BiAs$_{2}$S$_{4}$ (P1), at a temperature of 300 K by r²SCAN+rVV10 => third-order anharmonic force in classically sampled thermal configurations as a percent of the harmonic force 18, four-phonon share of heat-carrying phonon scattering in per cent 12, 100 × κ$_{C}$/(κ$_{P}$ + κ$_{C}$) 25
Sm$_{3}$NiAlS$_{7}$ (P6$_{3}$), at a temperature of 300 K by r2SCAN => third-order anharmonic force in classically sampled thermal configurations as a percent of the harmonic force 17, four-phonon share of heat-carrying phonon scattering in per cent 4, 100 × κ$_{C}$/(κ$_{P}$ + κ$_{C}$) 11
ordered AgAlTe$_{0.5}$S$_{1.5}$ (C2), at a temperature of 300 K by r2SCAN => third-order anharmonic force in classically sampled thermal configurations as a percent of the harmonic force 21, four-phonon share of heat-carrying phonon scattering in per cent 24, 100 × κ$_{C}$/(κ$_{P}$ + κ$_{C}$) 18
AuCrSnSe$_{3}$ (Cmcm), at a temperature of 300 K by r2SCAN => third-order anharmonic force in classically sampled thermal configurations as a percent of the harmonic force 23, four-phonon share of heat-carrying phonon scattering in per cent 14, 100 × κ$_{C}$/(κ$_{P}$ + κ$_{C}$) 4
Sr3Al2P4 (C2/c), at 600 K by r2SCAN => third-order anharmonic force in classically sampled thermal configurations as a percent of the harmonic force 26, four-phonon share of heat-carrying phonon scattering in per cent 13, 100 × κ$_{C}$/(κ$_{P}$ + κ$_{C}$) 18
SrVSi$_{2}$O$_{6}$ (C2/c), at a temperature of 600 K by r²SCAN+U => third-order anharmonic force in classically sampled thermal configurations as a percent of the harmonic force 20, four-phonon share of heat-carrying phonon scattering in per cent 11, 100 × κ$_{C}$/(κ$_{P}$ + κ$_{C}$) 16
vanadium aluminum carbide MAX phase (P6$_{3}$/mmc), at a temperature of 600 K by r2SCAN => third-order anharmonic force in classically sampled thermal configurations as a percent of the harmonic force 17, four-phonon share of heat-carrying phonon scattering in per cent 24, 100 × κ$_{C}$/(κ$_{P}$ + κ$_{C}$) 1
Gd$_{3}$AlVS$_{7}$ (P6$_{3}$), at a temperature of 300 K by r2SCAN => third-order anharmonic force in classically sampled thermal configurations as a percent of the harmonic force 17, four-phonon share of heat-carrying phonon scattering in per cent 5, 100 × κ$_{C}$/(κ$_{P}$ + κ$_{C}$) 9
Ca$_{3}$PCl$_{3}$ (Pm-3m), at a temperature of 600 K by r²SCAN+rVV10 => third-order anharmonic force in classically sampled thermal configurations as a percent of the harmonic force 26, four-phonon share of heat-carrying phonon scattering in per cent 38, 100 × κ$_{C}$/(κ$_{P}$ + κ$_{C}$) 14
Al5C3N (P63mc), at 300 K by r2SCAN => third-order anharmonic force in classically sampled thermal configurations as a percent of the harmonic force 13, four-phonon share of heat-carrying phonon scattering in per cent 4, 100 × κ$_{C}$/(κ$_{P}$ + κ$_{C}$) 1
Cu$_{3}$VTeS$_{3}$ (R3m), at a temperature of 300 K by r2SCAN => third-order anharmonic force in classically sampled thermal configurations as a percent of the harmonic force 20, four-phonon share of heat-carrying phonon scattering in per cent 12, 100 × κ$_{C}$/(κ$_{P}$ + κ$_{C}$) 1
sulvanite-type copper niobium sulfide, at a temperature of 600 K by r2SCAN => third-order anharmonic force in classically sampled thermal configurations as a percent of the harmonic force 25, four-phonon share of heat-carrying phonon scattering in per cent 17, 100 × κ$_{C}$/(κ$_{P}$ + κ$_{C}$) 7
Ba$_{4}$ZrSe$_{6}$ (R-3c), at a temperature of 300 K by r²SCAN+rVV10 => third-order anharmonic force in classically sampled thermal configurations as a percent of the harmonic force 18, four-phonon share of heat-carrying phonon scattering in per cent 5, 100 × κ$_{C}$/(κ$_{P}$ + κ$_{C}$) 15
In$_{4}$Te$_{3}$ (tetraindium tritelluride) (Pnnm), at a temperature of 300 K by r²SCAN+rVV10 => third-order anharmonic force in classically sampled thermal configurations as a percent of the harmonic force 24, four-phonon share of heat-carrying phonon scattering in per cent 17, 100 × κ$_{C}$/(κ$_{P}$ + κ$_{C}$) 17
Fe(PO4)F (C2/c), at 300 K by r²SCAN+U => third-order anharmonic force in classically sampled thermal configurations as a percent of the harmonic force 19, four-phonon share of heat-carrying phonon scattering in per cent 16, 100 × κ$_{C}$/(κ$_{P}$ + κ$_{C}$) 9
VCl$_{3}$ (vanadium(III) chloride) (P-1), at a temperature of 600 K by r²SCAN+U+rVV10 => third-order anharmonic force in classically sampled thermal configurations as a percent of the harmonic force 27, four-phonon share of heat-carrying phonon scattering in per cent 17, 100 × κ$_{C}$/(κ$_{P}$ + κ$_{C}$) 11
Cu$_{2}$Te$_{2}$O$_{5}$Br$_{2}$ (P-4), at a temperature of 300 K by r2SCAN => third-order anharmonic force in classically sampled thermal configurations as a percent of the harmonic force 18, four-phonon share of heat-carrying phonon scattering in per cent 15, 100 × κ$_{C}$/(κ$_{P}$ + κ$_{C}$) 26
Mg$_{3}$Ta$_{2}$O$_{8}$ (Cmce), at a temperature of 300 K by r2SCAN => third-order anharmonic force in classically sampled thermal configurations as a percent of the harmonic force 15, four-phonon share of heat-carrying phonon scattering in per cent 3, 100 × κ$_{C}$/(κ$_{P}$ + κ$_{C}$) 6
YTiSi$_{2}$O$_{7}$ (C2), at a temperature of 600 K by r²SCAN+U => third-order anharmonic force in classically sampled thermal configurations as a percent of the harmonic force 19, four-phonon share of heat-carrying phonon scattering in per cent 10, 100 × κ$_{C}$/(κ$_{P}$ + κ$_{C}$) 16
Rb$_{2}$CoFeS$_{4}$ (Fddd), at a temperature of 300 K by r²SCAN+rVV10 (remark: These force constants put the top of the spectrum at 394 cm⁻¹, where frozen waves give 440, so the fit is doubtful) => third-order anharmonic force in classically sampled thermal configurations as a percent of the harmonic force 24, four-phonon share of heat-carrying phonon scattering in per cent 11, 100 × κ$_{C}$/(κ$_{P}$ + κ$_{C}$) 12
Ba$_{3}$Rh$_{2}$O$_{9}$ (R-3c), at a temperature of 600 K by r2SCAN => third-order anharmonic force in classically sampled thermal configurations as a percent of the harmonic force 24, four-phonon share of heat-carrying phonon scattering in per cent 17, 100 × κ$_{C}$/(κ$_{P}$ + κ$_{C}$) 24
VBSe3 (R-3), at 600 K by r²SCAN+rVV10 => third-order anharmonic force in classically sampled thermal configurations as a percent of the harmonic force 26, four-phonon share of heat-carrying phonon scattering in per cent 7, 100 × κ$_{C}$/(κ$_{P}$ + κ$_{C}$) 7
TbMoO4Cl (C2/m), at 300 K by r2SCAN => third-order anharmonic force in classically sampled thermal configurations as a percent of the harmonic force 14, four-phonon share of heat-carrying phonon scattering in per cent 21, 100 × κ$_{C}$/(κ$_{P}$ + κ$_{C}$) 16
La$_{2}$CuInS$_{5}$ (Pnma), at a temperature of 300 K by r2SCAN => third-order anharmonic force in classically sampled thermal configurations as a percent of the harmonic force 19, four-phonon share of heat-carrying phonon scattering in per cent 14, 100 × κ$_{C}$/(κ$_{P}$ + κ$_{C}$) 23
ordered Ba$_{0.5}$Sr$_{0.5}$S (P4/nmm), at a temperature of 600 K by r²SCAN+rVV10 => third-order anharmonic force in classically sampled thermal configurations as a percent of the harmonic force 25, four-phonon share of heat-carrying phonon scattering in per cent 12, 100 × κ$_{C}$/(κ$_{P}$ + κ$_{C}$) 6
K$_{2}$SiAs$_{2}$ (Ibam), at a temperature of 300 K by r²SCAN+rVV10 => third-order anharmonic force in classically sampled thermal configurations as a percent of the harmonic force 21, four-phonon share of heat-carrying phonon scattering in per cent 11, 100 × κ$_{C}$/(κ$_{P}$ + κ$_{C}$) 6
Na$_{2}$BaSi$_{2}$O$_{6}$ (P2$_{1}$), at a temperature of 300 K by r2SCAN => third-order anharmonic force in classically sampled thermal configurations as a percent of the harmonic force 15, four-phonon share of heat-carrying phonon scattering in per cent 18, 100 × κ$_{C}$/(κ$_{P}$ + κ$_{C}$) 27
AuIn$_{3}$O$_{6}$ (P-1), at a temperature of 300 K by r2SCAN => third-order anharmonic force in classically sampled thermal configurations as a percent of the harmonic force 15, four-phonon share of heat-carrying phonon scattering in per cent 8, 100 × κ$_{C}$/(κ$_{P}$ + κ$_{C}$) 4
quartz (silica) (P3$_{2}$21), at a temperature of 600 K by r2SCAN => third-order anharmonic force in classically sampled thermal configurations as a percent of the harmonic force 17, four-phonon share of heat-carrying phonon scattering in per cent 36, 100 × κ$_{C}$/(κ$_{P}$ + κ$_{C}$) 24
TaN (tantalum nitride) (I4$_{1}$md), at a temperature of 600 K by r2SCAN => third-order anharmonic force in classically sampled thermal configurations as a percent of the harmonic force 12, four-phonon share of heat-carrying phonon scattering in per cent 35, 100 × κ$_{C}$/(κ$_{P}$ + κ$_{C}$) 0.00
Ru2Al3 (I4/mmm), at 600 K by r2SCAN => third-order anharmonic force in classically sampled thermal configurations as a percent of the harmonic force 18, four-phonon share of heat-carrying phonon scattering in per cent 7, 100 × κ$_{C}$/(κ$_{P}$ + κ$_{C}$) 3
Mg4CdS5 (I-4m2), at 300 K by r2SCAN => third-order anharmonic force in classically sampled thermal configurations as a percent of the harmonic force 21, four-phonon share of heat-carrying phonon scattering in per cent 11, 100 × κ$_{C}$/(κ$_{P}$ + κ$_{C}$) 1